Simulation summary

Compound  Case  Theory  Remark  Result
bulk Si (Fd-3m) containing Sb_Si defects at a site fraction of 1.85% (9.2×10²⁰ cm⁻³)  periodic array of neutral dopants, at the undoped r2SCAN lattice, no spin-orbit coupling  LAK on r2SCAN geometries  not checked against measurements  Fermi level above the conduction band edge (undoped host with as many electrons in jellium) 0.255 eV
β-Ga2O3 (C2/m) containing Si_Ga defects at 9.5×10²⁰ cm⁻³ (2.5% of all Ga sites)  periodic array of neutral dopants, site beside 4 O, at the undoped r2SCAN lattice, no spin-orbit coupling  HSE06 on r2SCAN geometries  not checked against measurements  Fermi level above the conduction band edge (undoped host with as many electrons in jellium) 1.071 eV
bulk ZnO (P63mc) in which indium occupies 2.78% of the zinc positions (impurity density 1.2×10²¹ cm⁻³)  periodic array of neutral dopants, at the undoped r2SCAN lattice, no spin-orbit coupling  LAK on r2SCAN geometries  not checked against measurements  Fermi level above the conduction band edge (undoped host with as many electrons in rigid bands) 1.181 eV; density of states at the Fermi level (undoped host with as many electrons in rigid bands) 2e+21 per eV per cm³
zinc-blende SiC (3C, F-43m) with 3.7% Bi substitution on the C sublattice (1.8×10²¹ dopants/cm³)  periodic array of neutral dopants, at the undoped r2SCAN lattice, no spin-orbit coupling  LAK on r2SCAN geometries  not checked against measurements  Fermi level above the conduction band edge 0.568 eV
Si3Ge (P-4m2) at a substitutional Bi doping level of 1.5×10²¹/cm³ (12.5% of Ge positions)  ordered alloy, periodic array of neutral dopants, at the undoped r2SCAN lattice, no spin-orbit coupling  r2SCAN  not checked against measurements; the sampled k-points may miss some valleys  Fermi level above the conduction band edge (undoped host with as many electrons in jellium) 0.534 eV
zinc-blende SiC (3C, F-43m) with 3.12% P substitution on the C sublattice (1.5×10²¹ dopants/cm³)  periodic array of neutral dopants, at the undoped r2SCAN lattice, no spin-orbit coupling  r2SCAN  not checked against measurements  Fermi level above the conduction band edge (undoped host with as many electrons in rigid bands) 0.643 eV; density of states at the Fermi level (undoped host with as many electrons in rigid bands) 4e+21 per eV per cm³
7.6×10²⁰ cm⁻³ P-doped SiC (polytype 3C, F-43m, C-site dopant fraction 1.56%)  periodic array of neutral dopants, at the undoped r2SCAN lattice, no spin-orbit coupling  TASK on r2SCAN geometries  not checked against measurements  Fermi level above the conduction band edge (undoped host with as many electrons in rigid bands) 0.450 eV; density of states at the Fermi level (undoped host with as many electrons in rigid bands) 2.7e+21 per eV per cm³
Zr-doped InGaZnO4 (R3m, 11.1% of Ga sites substituted, 1.4×10²¹ cm⁻³)  crystal with Ga and Zn in separate layers, periodic array of neutral dopants, at the undoped r2SCAN lattice, no spin-orbit coupling  TASK on r2SCAN geometries  not checked against measurements  Fermi level above the conduction band edge (undoped host with as many electrons in rigid bands) 1.249 eV; density of states at the Fermi level (undoped host with as many electrons in rigid bands) 2.1e+21 per eV per cm³
SiGe (F-43m) with Sb on 6.25% of the Ge sites (1.5×10²¹ cm⁻³)  ordered alloy, periodic array of neutral dopants, at the undoped r2SCAN lattice, no spin-orbit coupling  r2SCAN  not checked against measurements; the sampled k-points may miss some valleys  Fermi level above the conduction band edge 0.358 eV
InP (F-43m) at 6.25% S occupancy of the P site (1.2×10²¹ S atoms per cm³)  periodic array of neutral dopants, at the undoped r2SCAN+rVV10 lattice, no spin-orbit coupling  TASK on r2SCAN geometries  not checked against measurements; the band is ill-defined at some k-points; the sampled k-points may miss some valleys  Fermi level above the conduction band edge 0.871 eV
tellurium-doped InAs (F-43m) with a dopant concentration of 6.6×10²⁰ atoms/cm³ (3.7% of the arsenic replaced)  periodic array of neutral dopants, at the undoped r2SCAN+rVV10 lattice, no spin-orbit coupling  TASK on r2SCAN geometries  not checked against measurements; the sampled k-points may miss some valleys  Fermi level above the conduction band edge 1.264 eV
β-Ga2O3 (C2/m) with 5.56% Br occupancy of the O sublattice (N_Br = 3.2×10²¹ cm⁻³)  periodic array of neutral dopants, site beside 3 Ga (1 of them tetrahedral), at the undoped r2SCAN lattice, no spin-orbit coupling  HSE06 on r2SCAN geometries  not checked against measurements; forms that distort the whole host were lower  Fermi level above the conduction band edge 1.877 eV
Hf-doped InGaZnO4 (R3m, 25% of Ga sites substituted, 3.1×10²¹ cm⁻³)  crystal with Ga and Zn in separate layers, periodic array of neutral dopants, at the undoped r2SCAN lattice, no spin-orbit coupling  LAK on r2SCAN geometries  not checked against measurements; the Fermi level is uncertain  Fermi level above the conduction band edge 1.888 eV
GaAs (F-43m) at 6.25% Te occupancy of the As site (1.4×10²¹ Te atoms per cm³)  periodic array of neutral dopants, at the undoped r2SCAN lattice, no spin-orbit coupling  r2SCAN  not checked against measurements; the sampled k-points may miss some valleys  Fermi level above the conduction band edge 0.820 eV
Sb-doped 4H-SiC (P6₃mc, 0.781% of Si sites substituted, 3.8×10²⁰ cm⁻³)  periodic array of neutral dopants, site beside 4 C (hexagonal), at the undoped r2SCAN lattice, site symmetry 3m, no spin-orbit coupling  r2SCAN  not checked against measurements; another form is close in energy, and other methods may prefer it  Fermi level above the conduction band edge (undoped host with as many electrons in jellium) 0.212 eV
heavily Bi-doped Si3Ge (P-4m2) with 2.08% substitution on the Si sublattice (7.5×10²⁰ cm⁻³)  ordered alloy, periodic array of neutral dopants, site beside 2 Si and 2 Ge, at the undoped r2SCAN lattice, site symmetry mm2, no spin-orbit coupling  TASK on r2SCAN geometries  not checked against measurements; another form is close in energy, and other methods may prefer it  Fermi level above the conduction band edge (undoped host with as many electrons in rigid bands) 0.456 eV; density of states at the Fermi level (undoped host with as many electrons in rigid bands) 4e+21 per eV per cm³
sulfur-doped GaAs (F-43m) with a dopant concentration of 6.9×10²⁰ atoms/cm³ (3.12% of the arsenic replaced)  periodic array of neutral dopants, at the undoped r2SCAN lattice, no spin-orbit coupling  HSE06 on r2SCAN geometries  not checked against measurements  Fermi level above the conduction band edge (undoped host with as many electrons in rigid bands) 0.740 eV; density of states at the Fermi level (undoped host with as many electrons in rigid bands) 4.4e+21 per eV per cm³
bulk ZnO (P63mc) in which hafnium occupies 6.25% of the zinc positions (impurity density 2.6×10²¹ cm⁻³)  periodic array of neutral dopants, at the undoped r2SCAN lattice, no spin-orbit coupling  LAK on r2SCAN geometries  not checked against measurements  Fermi level above the conduction band edge (undoped host with as many electrons in jellium) 2.400 eV
bulk ZnO (P63mc) in which fluorine occupies 6.25% of the oxygen positions (impurity density 2.6×10²¹ cm⁻³)  periodic array of neutral dopants, at the undoped r2SCAN lattice, no spin-orbit coupling  HSE06 on r2SCAN geometries  not checked against measurements  Fermi level above the conduction band edge (undoped host with as many electrons in rigid bands) 1.760 eV; density of states at the Fermi level (undoped host with as many electrons in rigid bands) 3.1e+21 per eV per cm³
In2O3 (space group Ia-3) with 4.17% of the O atoms replaced by F (1.9×10²¹ cm⁻³)  periodic array of neutral dopants, at the undoped r2SCAN lattice, no spin-orbit coupling  TASK on r2SCAN geometries  not checked against measurements  Fermi level above the conduction band edge (undoped host with as many electrons in rigid bands) 1.593 eV; density of states at the Fermi level (undoped host with as many electrons in rigid bands) 2.4e+21 per eV per cm³
Si3Ge (P-4m2) at a substitutional As doping level of 1.5×10²¹/cm³ (12.5% of Ge positions)  ordered alloy, periodic array of neutral dopants, at the undoped r2SCAN lattice, no spin-orbit coupling  HSE06 on r2SCAN geometries  not checked against measurements; the sampled k-points may miss some valleys  Fermi level above the conduction band edge 0.625 eV
ZnO (P63mc) with H on 6.25% of the O sites (2.6×10²¹ cm⁻³)  periodic array of neutral dopants, at the undoped r2SCAN lattice, site symmetry 3m, no spin-orbit coupling  TASK on r2SCAN geometries  not checked against measurements; another form is close in energy, and other methods may prefer it  Fermi level above the conduction band edge (undoped host with as many electrons in jellium) 1.741 eV
fluorine-doped In2O3 (Ia-3) containing 9.5×10²⁰ cm⁻³ of substitutional F_O (2.08% of that sublattice)  periodic array of neutral dopants, at the undoped r2SCAN lattice, no spin-orbit coupling  TASK on r2SCAN geometries  not checked against measurements  Fermi level above the conduction band edge 1.108 eV
Si3Ge (P-4m2) at a substitutional Bi doping level of 1.5×10²¹/cm³ (4.17% of Si positions)  ordered alloy, periodic array of neutral dopants, site beside 2 Si and 2 Ge, at the undoped r2SCAN lattice, site symmetry mm2, no spin-orbit coupling  TASK on r2SCAN geometries  not checked against measurements; another form is close in energy, and other methods may prefer it  Fermi level above the conduction band edge (undoped host with as many electrons in rigid bands) 0.611 eV; density of states at the Fermi level (undoped host with as many electrons in rigid bands) 6.1e+21 per eV per cm³
bulk ZnO (P63mc) in which fluorine occupies 2.78% of the oxygen positions (impurity density 1.2×10²¹ cm⁻³)  periodic array of neutral dopants, at the undoped r2SCAN lattice, no spin-orbit coupling  TASK on r2SCAN geometries  not checked against measurements  Fermi level above the conduction band edge 1.132 eV
4H-SiC:As (P63mc, [As] = 1.0×10²¹ cm⁻³, 2.08% of C sites)  periodic array of neutral dopants, site beside 4 Si (hexagonal), at the undoped r2SCAN lattice, site symmetry 3m, no spin-orbit coupling  LAK on r2SCAN geometries  not checked against measurements; another form is close in energy, and other methods may prefer it; the Fermi level is uncertain  Fermi level above the conduction band edge 0.297 eV
Hf-doped InGaZnO4 (R3m, 11.1% of In sites substituted, 1.4×10²¹ cm⁻³)  crystal with Ga and Zn in separate layers, periodic array of neutral dopants, at the undoped r2SCAN lattice, site symmetry m, no spin-orbit coupling  TASK on r2SCAN geometries  not checked against measurements; another form is close in energy, and other methods may prefer it  Fermi level above the conduction band edge (undoped host with as many electrons in jellium) 1.262 eV
antimony-doped SiGe (F-43m) with a dopant concentration of 3.7×10²⁰ atoms/cm³ (1.56% of the silicon replaced)  ordered alloy, periodic array of neutral dopants, at the undoped r2SCAN lattice, no spin-orbit coupling  HSE06 on r2SCAN geometries  not checked against measurements  Fermi level above the conduction band edge (undoped host with as many electrons in rigid bands) 0.155 eV; density of states at the Fermi level (undoped host with as many electrons in rigid bands) 3.6e+21 per eV per cm³
SiGe (F-43m) at 6.25% Bi occupancy of the Si site (1.5×10²¹ Bi atoms per cm³)  ordered alloy, periodic array of neutral dopants, at the undoped r2SCAN lattice, no spin-orbit coupling  TASK on r2SCAN geometries  not checked against measurements; the sampled k-points may miss some valleys  Fermi level above the conduction band edge (undoped host with as many electrons in jellium) 0.376 eV
InGaZnO4 (R3m) with Ge on 6.25% of the Zn sites (7.7×10²⁰ cm⁻³)  crystal with Ga and Zn in separate layers, periodic array of neutral dopants, at the undoped r2SCAN lattice, no spin-orbit coupling  TASK on r2SCAN geometries  not checked against measurements  Fermi level above the conduction band edge (undoped host with as many electrons in jellium) 1.341 eV
7.6×10²⁰ cm⁻³ Te-doped SiC (polytype 3C, F-43m, C-site dopant fraction 1.56%)  periodic array of neutral dopants, at the undoped r2SCAN lattice, no spin-orbit coupling  r2SCAN  not checked against measurements; the Fermi level is uncertain  Fermi level above the conduction band edge 0.516 eV
bulk ZnO (P63mc) in which lutetium occupies 2.78% of the zinc positions (impurity density 1.2×10²¹ cm⁻³)  periodic array of neutral dopants, at the undoped r2SCAN lattice, no spin-orbit coupling  HSE06 on r2SCAN geometries  not checked against measurements  Fermi level above the conduction band edge (undoped host with as many electrons in rigid bands) 1.175 eV; density of states at the Fermi level (undoped host with as many electrons in rigid bands) 1.9e+21 per eV per cm³